Computed values

GaSb in F-43m, recoiling Ga atom, bonded to 4 Sb, 144-atom cell at 0 K, kicked along [0.34 0.92 -1], 49° from pointing at a bonded neighbour, on a line that passes 1.1 Å from the Ga atom 4.2 Å ahead by r2SCAN molecular dynamics => maximum excursion d_max of the primary knock-on atom (PKA) following a recoil of 5.76 eV 3.31 angstrom, maximum excursion d_max of the primary knock-on atom (PKA) following a recoil of 6.31 eV 3.58 angstrom, maximum excursion d_max of the primary knock-on atom (PKA) following a recoil of 6.91 eV 5.53 angstrom
AlSb in F-43m, no. 216, primary knock-on aluminum atom, bonded to 4 Sb, 144-atom cell at 0 K, kicked along [-1 0.15 0.55], 46° from pointing at a bonded neighbour, on a line that passes 1.2 Å from the Sb atom 5.0 Å ahead by r2SCAN molecular dynamics => maximum excursion d_max of the primary knock-on atom (PKA) following a recoil of 18.8 eV 3.76 angstrom, maximum excursion d_max of the primary knock-on atom (PKA) following a recoil of 20.6 eV 5.60 angstrom